Simulation summary

[r2SCAN] As-doped a-Ti0.33(Si,Ge)0.67/Si0.5Ge0.5 contact (sample 4, dopant on Ge site 4 in plane 3, next to 1 Ti, 1 Ge and 3 Si): dopant-induced volume change = 0.750 Å³, energy left over after taking out the dopant atom = 0.00060 eV, magnitude of the residual volume change after removing the dopant = 0.22 Å³
[HSE06 (our DFT code, free layers: 2, layers: 4)] atomic oxygen on the Pd monolayer supported on Ru(0001) at a strain of +3%: E_ads(O) at 1/4 ML = -0.61 eV, work function shift at 1/4 ML coverage = 1.21 eV
[r²SCAN (our DFT code, on a learned potential's structure, grain ang: 15, mesh ang: 50, relaxed ang: 10)] Σ3(111) twin boundary in copper with oxygen replacing the host atom at the small-volume site in a 7-fold supercell: mean segregation energy ΔE_seg per point defect = 0.22 eV, grain boundary energy = 0.12 J m-2
[the mean of r²SCAN and BEEF-vdW] oxygen on a monolayer of Fe on Co on Fe(110) at +8% strain (remark: a layer is far from its own lattice): E_ads(O) at 1/4 ML = -3.49 eV, ΔE for exchanging the top two layers in the presence of oxygen = 0.22 eV per atom
[r2SCAN] a Σ7(123) grain boundary in Mo with O in hole 1 and C in hole 3: excess free volume = 0.759 angstrom, specific GB resistivity γ = 1.587 fΩ m²
[LDA (VASP, on a learned potential's structure, mesh ang: 32)] Σ27(115) boundary of Ir co-doped with B (interstitial site 1), S (large-volume substitutional site) and Si (small-volume substitutional site): mean segregation energy ΔE_seg per point defect = -1.57 eV, grain boundary energy = -0.1 J m-2
[r2SCAN] B_Si at the a-Ti0.62(Si,Ge)0.38/Si0.5Ge0.5 contact (sample 1, plane 3, site 2, neighbours: 2 Ge, 2 Si): dopant-induced volume change = -11.2 Å³, energy left over after taking out the dopant atom = 4e-05 eV, magnitude of the residual volume change after removing the dopant = 0.028 Å³
[a tunnelling model on HSE06 + SOC] B_Si at the a-Ti0.50Si0.50/Si contact (plane 5, site 1, 4 Si neighbours, sample 1): common logarithm of the specific contact resistance ρ_c in Ω·cm² = -9.20